Computed values

Q: What does PET-MAD-S 1.6 (machine-learned potential) give for Ge at the Al position in Ag7Al intermetallic (Fm-3m, No. 225) (substituted fraction x = 1/4)?
A: The substitution energy is 0.59 eV.

Q: What does rVV10 give for Sb at the S position (site 3 of 3) in TiPtS3Se (P3m1, No. 156) (substituted fraction x = 1/12)?
A: The substitution energy is 2.05 eV.

Task: estimate the PET-MAD-S 1.6 (machine-learned potential) result for Mo at the Sc position in Sc2AsS (R-3m, No. 166) (substituted fraction x = 1/14).
Answer: substitution energy 3.81 eV

Task: estimate the LDA result for Pb substituting for As (site 1 of 2) in TaNbAsP (Cc) (1 in 8) (remark: doubtful: it includes the strain energy of another functional's geometry).
Answer: substitution energy 3.37 eV